Computed values

At the PBE level, Mo2RuCuAl8 (Pmm2) (-1% biaxial strain in the (001) plane) shows an average DOS within approximately ±0.4 eV of the Fermi level of 0.466 states/eV per atom.

According to r²SCAN, NbSnSr2O6 (P4/mmm, #123) has an average DOS within approximately ±0.2 eV of the Fermi level of 0.328 states/eV per atom.

According to WC, Pd2FeMn (I-4m2, #119) has a magnetic moment per atom of 0.14 μ_B/atom.

At the PBE level, ordered TlIn0.5Ga0.5Se2 (I-42m, #121) (+4.5% uniaxial strain parallel to [001]) shows an average lateral strain of -0.979 %.

At the r²SCAN level, a two-dimensional (2D) nanosheet of Ge2PBr (biaxial strain ε∥ = -2%) shows a calculated min. direct gap of 1.448 eV.

According to PET-MAD-S 1.6+D3(BJ) (machine-learned potential), W2Mo2S5Se3 (P3m1) (+1.2% biaxial strain in the (0001) plane) has a frequency of the lowest Γ-point optical mode (negative values denote imaginary frequencies) of 13.40 cm-1.

At the PBE level, TiNi (titanium nickelide) (R-3m, #166) (at 9 GPa) (remark: doubtful: it includes the strain energy of another functional's geometry) shows an enthalpy relative to the CsCl-type phase of 264.5 meV per atom.

According to PBE0@PBE, CdGe2I6 (P-3m1) (+1% biaxial strain in the (0001) plane) has a calculated bandgap of 3.31 eV.

At the CHGNet 0.3.0 (machine-learned potential) level, CoTiSr2O6 (P4/mmm, #123) (+1.5% uniaxial strain parallel to [001]) shows a strain energy of 0.915 meV per atom and a uniaxial stress (tension positive) of 1.575 GPa.

At the PBEsol level, Sn2GeSeTe2 (P3m1, #156) shows an isotropic shear modulus μ (Hill approximation) of 27.12 GPa, a Hill Young's modulus EH of 67.46 GPa, a c11 of 89.94 GPa, a c12 of 21.86 GPa and a c13 of 30.22 GPa.

According to PBE, ordered K0.5Li0.5NbO3 (R3, #146) has a cell length a of 5.647 Å, a c-axis length of 14.23 Å, a D_calc of 4.157 g cm⁻³ and a mean nearest-neighbor separation of 1.983 Å.

According to r2SCAN+rVV10, VWSe4 (P2_1/c, #14) (ferromagnetic (001) planes stacked antiferromagnetically) has an average DOS within approximately ±0.4 eV of the Fermi level of 0.535 states/eV per atom and a largest on-site spin moment of 1.476 Bohr magnetons.